r2SCAN predicts that Ni at the coincidence interface of Ru(0001) with Ti-terminated TiN(111) (substituting on the most compressed Ru site, one solute atom per 1.01 nm², matched at 16:13 surface cells, rotated by 13.9°, TiN strained by 0.3% and 0.3%) (remark: not checked against measurements; an idealized interface, with no sites tried inside the TiN) has an energy of the segregated solute minus that of the solute on a substitutional site in bulk Ru of -0.22 eV.
transition-state theory on r²SCAN+rVV10 predicts that the reaction O-H* + MoCl5 → O-MoCl4* + HCl at a full inhibitor layer of butylphosphonic acid (bound by BuPO3H2 + OH* → PC4H10O3* + H2O; 3.4 per nm²) on amorphous TiO$_2$ with 4.1 OH per 100 Å² of surface (1.46 nm² cell, gas at 10 Pa) (remark: not checked against measurements; from a constrained structure, not a true saddle; one patch of a glass that a learned potential made; the final products' energy is unknown; with estimated vibrations) has a log₁₀ of the net reaction rate per surface site (s⁻¹) at 250 °C, side reactions ignored of -21.5, a log₁₀ of the net reaction rate per surface site (s⁻¹) at 400 °C, side reactions ignored of -17.0 and a log₁₀ of the net reaction rate per surface site (s⁻¹) at 550 °C, side reactions ignored of -14.2.